## Pd4Al (space group I4/m), (001) surface
r2SCAN results
work function: 4.71 eV